Simulation summary

1. CsB(OH)4·2H2O (space group P-421c), gap: G0W0: the Bethe-Salpeter equation (on r²SCAN's bands, from G0W0's gap) computed photon energy of the first bright exciton (counted from G0W0's gap) 8.37 eV